DFT results

A neutral vacant Na site (Va_Na) (site 4 of 5) in Na8Cu5O10 in Cm, no. 8 (46-atom host supercell, chemical potentials taken from the elemental phases) was studied in PBEsol, where its defect formation enthalpy ΔH_f equals 1.46 eV.

Within r2SCAN, a neutral F vacancy in MoZnInF6 in P312 (27-atom cell, from the pure elements) is found to have a defect formation enthalpy ΔH_f of 5.30 eV.

Within rev-vdW-DF2, a neutral vacant Sb site (Va_Sb) in Zr4AlC2Sb in P-6m2, no. 187 (32-atom host supercell, chemical potentials taken from the elemental phases) (remark: doubtful: it includes the strain energy of another functional's geometry) is found to have a defect formation enthalpy ΔH_f of 2.09 eV.

Within AM05, a neutral vacant Mo site (Va_Mo) in Ta3Mo in P-1, no. 2 (32-atom supercell, Ta-rich conditions) (remark: doubtful: it includes the strain energy of another functional's geometry) is found to have a defect formation enthalpy ΔH_f of 3.95 eV.

A neutral Zn-on-Pt antisite (4-fold site) in Pt7ZnSi2 in I4/mmm (30-atom cell, from the pure elements) was studied in r2SCAN, where its defect formation enthalpy ΔH_f equals 1.19 eV.

Within PBEsol, a neutral vacant O site (Va_O) (site 3 of 4) in Mg6CdZnO8 in C2/m, no. 12 (32-atom host supercell, chemical potentials taken from the elemental phases) is found to have a defect formation enthalpy ΔH_f of 4.33 eV.

Neutral Gd on the Mn site (Gd_Mn) in GdMnGe2O7 in Cmme, no. 67 (44-atom host supercell, chemical potentials taken from the elemental phases) was studied in HSE06 (remark: doubtful: it includes the strain energy of another functional's geometry), where its defect formation enthalpy ΔH_f equals -2.99 eV.

Within r2SCAN, a neutral vacant O site (Va_O) (2-fold site) in KNaTa2O6 in Amm2, no. 38 (40-atom host supercell, chemical potentials taken from the elemental phases) is found to have a defect formation enthalpy ΔH_f of 6.26 eV.

Within PBEsol, a neutral vacant Mo site (Va_Mo) in WMo2Al in P42/mmc, no. 131 (32-atom host supercell, chemical potentials taken from the elemental phases) is found to have a defect formation enthalpy ΔH_f of 3.73 eV.

Within PET-OMat-S (machine-learned potential), a neutral vacant Ge site (Va_Ge) in GeSi5 in P63mc, no. 186 (48-atom supercell, Ge-rich conditions) (remark: doubtful: the cells may differ in a second way, such as a distortion that only some of them made, so their differences needn't come from the stated change) is found to have a defect formation enthalpy ΔH_f of 3.35 eV.

Within rVV10, a neutral S-on-Se antisite in Sb4SSeTe4 in R3m (40-atom cell, from the pure elements) is found to have a defect formation enthalpy ΔH_f of -0.08 eV.

A neutral vacant Mg site (Va_Mg) in CaMg2Co9 in R-3m, no. 166 (36-atom host supercell, chemical potentials taken from the elemental phases) was studied in optPBE-vdW (remark: doubtful: it includes the strain energy of another functional's geometry), where its defect formation enthalpy ΔH_f equals 2.41 eV.

Within SevenNet-l3i5 (machine-learned potential), neutral Mg on the Sn site (Mg_Sn) in Mg2Au4Sn in C2/m, no. 12 (42-atom host supercell, chemical potentials taken from the elemental phases) is found to have a defect formation enthalpy ΔH_f of -1.14 eV.

A neutral vacant Ta site (Va_Ta) (site 2 of 2) in ZrTa3C4 in R-3m, no. 166 (32-atom host supercell, chemical potentials taken from the elemental phases) was studied in PBEsol, where its defect formation enthalpy ΔH_f equals 4.81 eV.

Within SevenNet-0 (machine-learned potential), a neutral O vacancy (site 3 of 5) in Lu2Si2O7 in P21/m (44-atom cell, from the pure elements) is found to have a defect formation enthalpy ΔH_f of 5.76 eV.

Neutral Ga on the Pd site (Ga_Pd) in MnPd2Ga in P4/mmm, no. 123 (32-atom host supercell, chemical potentials taken from the elemental phases) was studied in r2SCAN (remark: doubtful: it includes the strain energy of another functional's geometry), where its defect formation enthalpy ΔH_f equals 1.11 eV.

A neutral vacant Ca site (Va_Ca) in Ca2Au4AgAl3 in P-4m2, no. 115 (30-atom host supercell, chemical potentials taken from the elemental phases) was studied in r2SCAN+rVV10, where its defect formation enthalpy ΔH_f equals 3.40 eV.

Within HSE06, a neutral Au vacancy (4-fold site) in YAu2GaAl in P4/nmm (30-atom cell, from the pure elements) (remark: doubtful: it includes the strain energy of another functional's geometry) is found to have a defect formation enthalpy ΔH_f of 1.22 eV.

Neutral Zn on the Sb site (Zn_Sb) (8-fold site) in SrZnSb2 in I4/mmm, no. 139 (40-atom host supercell, chemical potentials taken from the elemental phases) was studied in HSE06 (remark: doubtful: it includes the strain energy of another functional's geometry), where its defect formation enthalpy ΔH_f equals 0.59 eV.

Neutral Zn on the Ba site (Zn_Ba) in double perovskite Ba2ZnUO6 (30-atom host supercell, chemical potentials taken from the elemental phases) was studied in SevenNet-l3i5 (machine-learned potential), where its defect formation enthalpy ΔH_f equals 4.38 eV.

Within PBEsol, neutral Sc on the Y site (Sc_Y) in Y2Sc3InN6 in P2/m, no. 10 (24-atom host supercell, chemical potentials taken from the elemental phases) is found to have a defect formation enthalpy ΔH_f of -0.48 eV.

Neutral Hg on the S site (Hg_S) (site 1 of 4) in Hg2Zn5S4Se3 in Cm, no. 8 (42-atom host supercell, chemical potentials taken from the elemental phases) was studied in r2SCAN, where its defect formation enthalpy ΔH_f equals 4.46 eV.

A neutral Ge-on-Au antisite in CaAuZn2Ge in I4mm (25-atom cell, from the pure elements) was studied in PBEsol, where its defect formation enthalpy ΔH_f equals 0.35 eV.

A neutral H interstitial defect (H_i) in Cr3B2 in P4/mbm, no. 127 (30-atom supercell, B-rich conditions) was studied in HSE06 (remark: doubtful: it includes the strain energy of another functional's geometry), where its defect formation enthalpy ΔH_f equals 0.80 eV.